Computed values

ScRuCu4 (#216) was studied in r2SCAN, where its interband ε2 (0.5 eV) equals 64, its interband ε2 (0.75 eV) equals 39, its interband ε2 (1 eV) equals 66, its interband ε2 (1.25 eV) equals 73, its interband ε2 (1.5 eV) equals 49 and its interband ε2 (2 eV) equals 33.
Y8Ga3Te4Se (#166) was studied in r2SCAN+rVV10, where its interband ε2 (3 eV) equals 8.7 and its interband ε2 (5 eV) equals 8.9.
Within r2SCAN, Y2AuGa (#38) is found to have an interband ε2 (3 eV) of 6.2 and an interband ε2 (5 eV) of 7.9.
Within r2SCAN, ZrTaAs (#62) is found to have an interband ε2 (0.5 eV) of 66, an interband ε2 (0.75 eV) of 45, an interband ε2 (1 eV) of 35, an interband ε2 (1.25 eV) of 28, an interband ε2 (1.5 eV) of 25 and an interband ε2 (2 eV) of 23.